Hf2PtS4Se2 (C2/m) by PET-MAD-S 1.6+D3(BJ) (machine-learned potential) -> E_form -1.33 eV atom⁻¹
In7P4Sb3 (R3m) by GGA-PBEsol -> E_form -0.10 eV atom⁻¹
Sr3Lu4O9 (R32) by HSE -> E_form -3.29 eV atom⁻¹
iridium diboride (Pmmn) by LDA -> E_form -0.16 eV atom⁻¹
HgBeZnTe3 (P3m1) by PET-MAD-S 1.6 (machine-learned potential) -> E_form -0.37 eV atom⁻¹
Sr2PtH4 (I4/mmm) by GGA-PBEsol -> E_form -0.62 eV atom⁻¹
Y3LuZr2P6 (Amm2) by r²SCAN+SOC -> E_form -1.73 eV atom⁻¹
Cs2CdGeS4 (I-4) by MACE-MPA-0 (machine-learned potential) -> E_form -0.84 eV atom⁻¹
In2GeSTe2 (P3m1) by SevenNet-0 (machine-learned potential) -> E_form -0.26 eV atom⁻¹
CdHgMn2Te4 (P3m1) by SCAN (remark: not the ground state; doubtful: it includes the strain energy of another functional's geometry) -> E_form -0.38 eV atom⁻¹
Sc4TiNbIn6 (I4/mmm) by WC (remark: doubtful: it includes the strain energy of another functional's geometry) -> E_form -0.34 eV atom⁻¹
strontium thioaluminate (Cccm) by r²SCAN -> E_form -1.72 eV atom⁻¹
Hf3C2O (P-3m1) by GGA-PBEsol -> E_form -1.57 eV atom⁻¹
ordered Ga0.5In0.5S (R-3m) by GGA-PBEsol -> E_form -0.46 eV atom⁻¹
Mg2Zn4TeSSe4 (C2/m) by PET-MAD-S 1.6 (machine-learned potential) -> E_form -0.79 eV atom⁻¹
ordered Ta0.5Nb0.5Mn (P4/mmm) by RPA@PBEsol (remark: doubtful: it includes the strain energy of another functional's geometry) -> E_form -0.21 eV atom⁻¹
AgAlGeSe3S (P1) by r²SCAN -> E_form -0.60 eV atom⁻¹
K2MgZnAs2 (P-4m2) by r²SCAN -> E_form -0.72 eV atom⁻¹
HfZrTiTe6 (P3m1) by BEEF-vdW -> E_form -0.77 eV atom⁻¹
Ba4PCl5 (Immm) by GGA-PBEsol -> E_form -2.25 eV atom⁻¹
SrLaPd6Au4 (Immm) by MACE-MPA-0 (machine-learned potential) -> E_form -0.55 eV atom⁻¹
InAl2AsBi2 (P3m1) by MS2 (remark: doubtful: it includes the strain energy of another functional's geometry) -> E_form -0.03 eV atom⁻¹
Al2IBr (C2/m) by PET-OMat-S+D3(BJ) (machine-learned potential) -> E_form -0.52 eV atom⁻¹
ZrIn2Ga (P4/mmm) by HSE (remark: doubtful: it includes the strain energy of another functional's geometry) -> E_form -0.33 eV atom⁻¹
Zr2TaMo3 (P2/m) by LAK (remark: doubtful: it includes the strain energy of another functional's geometry) -> E_form 0.14 eV atom⁻¹
TiV2Au (F-43m) by HSE (remark: doubtful: it includes the strain energy of another functional's geometry) -> E_form 0.03 eV atom⁻¹
NiPdSn (I4/mmm) by GGA-PBEsol -> E_form -0.31 eV atom⁻¹
VMoF6 (R-3) by OFR2 (remark: doubtful: it includes the strain energy of another functional's geometry) -> E_form -2.59 eV atom⁻¹
CsKZrF6 (P312) by GGA-PBEsol -> E_form -3.41 eV atom⁻¹
Ti2TaWN2 (P4mm) by r²SCAN -> E_form -0.62 eV atom⁻¹
RhCo2Al4 (R-3m) by AM05 -> E_form -0.61 eV atom⁻¹
V5Cu (Cmmm) by PET-OMat-S (machine-learned potential) -> E_form 0.06 eV atom⁻¹